Calculated properties

According to HSE, half-Heusler SnAuSc has a theoretical band gap of 0.3 eV.

At the HSE06@PBE level, LuLiO₂ (I4₁/amd) shows a theoretical smallest direct gap of 6.281 eV.

According to GGA-PBEsol, Ba₂NH (R3̄m) ((0001) in-plane biaxial strain of -0.5%) has a bulk modulus of 38 GPa.

According to r2SCANh, wurtzite AlP (P6₃mc) has a theoretical band gap of 2.8 eV. Experimentally, AlP (zinc blende, F-43m) has a band gap of 2.43 eV (298 K).

According to PBEsol on HSE06 bands with spin–orbit coupling, rock-salt SrSe (Fm-3m) (+0.75% uniaxial strain along [001]) has an electron mobility at 300 K (mean over directions) of 51.85 cm²/(V s), an electron mobility at 300 K (along the stress) of 53.24 cm²/(V s) and an electron mobility at 300 K (across the stress, on average) of 51.15 cm²/(V s).

According to GGA-PBE, Hf2Pd (I4/mmm) (+1% biaxial strain in the (001) plane) has a theoretical band gap of 0.0 eV.

According to PET-OMAD-S (machine-learned potential), L10 CuNi has a bulk modulus of 190 GPa.

According to GGA-PBE, AlB₃N₄ (Cm) has a hole mass (harmonic mean over directions) of 0.936 m_e and an energy of mixing from AlN and BN in the P63mc structure of 289.3 meV/atom.